| Compound | Space group | System | Theory | Remark | Theoretical bandgap energy [eV] | experiment |
|---|---|---|---|---|---|---|
| hexagonal Zr3IrGa5(10-10) slab | P-62m, #189 | 5.7 Å film | hybrid DFT (HSE06) | - | 0.00 | - |
| CaMg4La5 | P4/mmm | (110) surface, 11.1 Å film | HISS | - | 0.00 | - |
| La4N2O3 | C2/m | - | DFT (PBEsol) | - | 1.54 | - |
| orthorhombic Ag2CuPS4 | Aem2, #39 | - | SCAN+rVV10 | - | 1.40 | - |
| orthorhombic scandium(III) selenide(001) slab | Fddd, #70 | 22.8 Å film | hybrid DFT (HSE06) | - | 1.62 | bulk Sc2Se3 (Fddd): band gap 2.13 eV |
| monoclinic BaZrWN4(110) slab | P2_1/m, #11 | 8.0 Å film | hybrid DFT (HSE06) | doubtful: the cells may differ in a second way, such as a distortion that only some of them made, so their differences needn't come from the stated change | 2.79 | - |
| Ba3Sr2Pt | - | (100) film, about 9 Å thick (on the ordered crystal's own axes), with Rb for the outermost Ba | DFT (PBEsol) | - | 0.00 | - |
| YTlSSe | P63mc | - | DFT (PBEsol) | - | 1.20 | - |
| SrPd2Si2 | - | (100) film, about 8 Å thick, with Cu for the outermost Pd | HISS+SOC | - | 0.00 | - |
| monoclinic LuHOSe(010) slab | P2_1/m, #11 | 3.9 Å film | TASK | - | 4.27 | - |
| Cs2ThI4Br2 | I4/mmm | - | BEEF-vdW | - | 3.04 | - |
| orthorhombic MoPt3(110) slab | Pmmm, #47 | 4.5 Å film | DFT (r2SCAN) | - | 0.00 | - |
| NbAlC | P4/nmm | (110) surface, 11.1 Å film | BLYP | - | 0.00 | - |
| orthorhombic Ag2SnTe3(110) slab | Cmc2_1, #36 | 13.5 Å film | hybrid DFT (HSE06) | - | 1.21 | bulk Ag2SnTe3 (phase not stated): band gap 0.08 eV (thermal gap, transport) |
| MgV2O2F8 | C2/m | sheet, 2 layers | r2SCAN+D3(BJ) | - | 3.80 | - |
| hexagonal La2CuZnSi2 | P-6m2, #187 | - | AM05 | - | 0.00 | - |
| CdSnGe2O6 | C2/c | - | DFT (LDA) | - | 1.29 | - |
| AuCu3-type YTl3 | - | - | sX-LDA | - | 0.00 | band gap 0 eV (L1_2, a metal, no gap) |
| tetragonal CoPtNi2(100) slab | I-4m2, #119 | 9.0 Å film | hybrid DFT (HSE06) | - | 0.00 | - |
| trigonal barium zincate | P3_121, #152 | - | HISS | - | 4.77 | - |
| FrVTe2 | C2/c | (001) surface, 11.3 Å film | r2SCAN+D3(BJ) | doubtful: the cell's symmetry or starting geometry may have kept it from a lower structure | 0.00 | - |
| tetragonal NaBGeO4 | I-4, #82 | - | LAK | - | 5.34 | - |
| Mn4FeNi5 | C2/m | (100) surface, 11.5 Å film | hybrid DFT (HSE06) | - | 0.00 | - |
| tetragonal WPt3Cu2(110) slab | P4/mmm, #123 | 3.9 Å film | DFT (PBEsol) | - | 0.00 | - |
| orthorhombic Zr6Co6Li2Ni | Immm, #71 | - | SOGGA | - | 0.00 | - |
| CaSb | P63/mmc | (10-10) surface, 4.1 Å film | MS-PBEl | - | 0.00 | - |
| TiPd2Sn | - | (100) film, about 8 Å thick ({110} on the underlying tetragonal axes), with Rh for the outermost Pd | PBEsol+DMFT | - | 0.00 | - |
| monoclinic LaTl5Te4(010) slab | C2/m, #12 | 4.6 Å film | DFT (PBEsol) | - | 1.32 | - |
| Co2ZnGe | P4/mmm | - | HISS | - | 0.00 | - |
| ordered Hf0.5Ti0.5C | - | (100) film, about 10 Å thick ({110} on the underlying cubic axes), with Mo for the outermost Ti | hybrid DFT (HSE06) | - | 0.00 | - |
| orthorhombic Pt3Sb2(110) slab | Ibam, #72 | 11.1 Å film | HSE03 | - | 0.00 | - |
| tetragonal MgHg2Zn2Se5(100) slab | I-4m2, #119 | 8.3 Å film | hybrid DFT (HSE06) | - | 1.98 | - |